ZrSc5GaTe2 (space group Amm2) was studied in r2SCAN, where its electronic density of states near the Fermi level (within about 0.4 eV) equals 0.814 states/eV per atom and its alloy formation enthalpy from the P-62m parent compounds Sc6GaTe2 and Zr6GaTe2 equals -17.31 meV per atom.
As substituting for P (next to 3 Ru and 6 Zr) in h-ZrRuP (space group P-62m) (11.1% As) was studied in MS2, where its electronic density of states near the Fermi level (within about 0.4 eV) equals 0.488 states/eV per atom.
Within LDA, a Br dopant on a Se site (Br_Se) in TiMoSe2Te2 (space group P-6m2) (-0.8% biaxial strain in the (0001) plane (indexed on the ordered cell), 1 in 8) (remark: doubtful) is found to have an electronic density of states near the Fermi level (within about 0.4 eV) of 0.679 states/eV per atom.
A neutral vacant Hf site (Va_Hf) in HfMoN2 (space group P-6m2) (calculated in a cell of 32 atoms) was studied in MS2, where its electronic density of states near the Fermi level (within about 0.4 eV) equals 0.515 states/eV per atom.
An In dopant on a Cd site (In_Cd) in SrCd (space group Pm-3m) (12.5% In substitution) was studied in PBEsol (remark: doubtful: the k-mesh, or the interpolation on it, may be too coarse), where its electronic density of states near the Fermi level (within about 0.4 eV) equals 0.725 states/eV per atom.
A neutral C interstitial defect (C_i) in TaNbS4 (space group P-6m2) (calculated in a cell of 24 atoms) was studied in PBE (remark: doubtful), where its electronic density of states near the Fermi level (within about 0.4 eV) equals 0.531 states/eV per atom.
Within r2SCAN, Cd6S4TeSe (space group Cm) is found to have an electronic density of states near the Fermi level (within about 0.4 eV) of 0.074 states/eV per atom.
Within LDA, a neutral vacant Nb site (Va_Nb) in NbReB4 (space group P-6m2) (calculated in a cell of 48 atoms) is found to have an electronic density of states near the Fermi level (within about 0.4 eV) of 0.315 states/eV per atom.